When an O atom (bonded to 3 Ga; 2.97 Å from the defect) at an O vacancy holding one H (charge +1; as H on metal; the missing O was bonded to 1 In and 2 Ga; nearest metals Ga at 1.5 Å, Ga at 2.0 Å, In at 2.5 Å, In at 3.2 Å and Ga at 3.6 Å) in amorphous InGaZnO4 cooled from the melt at 3 K/ps is calculated with r2SCAN (remark: such values missed their lab check; a learned potential made the glass; includes a lasting rearrangement of the glass), the quadrupole coupling C_Q of ¹⁷O is 6.20 MHz and the field-gradient asymmetry η is 0.19. When an O atom (bonded to 4 In; 3.99 Å from the defect) at interstitial H (charge -1; as H on metal; nearest metals In at 1.9 Å, In at 2.3 Å, In at 2.7 Å, In at 3.2 Å and Ga at 3.4 Å) in non-crystalline In-Ga oxide of metal composition In:Ga = 1:1 is calculated with HSE06 on r²SCAN geometries (remark: such values missed their lab check; a learned potential made the glass; usually not the lowest form at this charge), the quadrupole coupling C_Q of ¹⁷O is -2.43 MHz.